DFT results

harmonic transition-state theory on r2SCAN+rVV10//rev-vdW-DF2 gives the reaction Cu(dmap)2* → Cu(CH3N(CH3)CH2CH(CH2)O)(dmap)* + H* on Al-terminated θ-CuAl2(001) precovered with 3.8 CH3 per nm² (1.83 nm² cell, dmap: 1-dimethylamino-2-propoxide) (remark: the same calculation in rev-vdW-DF2 missed its lab check on clean surfaces' barriers; the surface itself rearranges; the layer rearranges into a higher form than its reference, and a lower one may exist; the search may have missed a lower arrangement of the layer; may be too fast, as any rise to the separated fragments isn't counted) a log10 kf(200 °C) in s⁻¹ of -1.5, a log10 kf(300 °C) in s⁻¹ of 1.0, a log10 kf(400 °C) in s⁻¹ of 2.8 and a common logarithm of the reaction probability per surface collision from the gas phase at 300 °C, layer blocking not included of 0.0.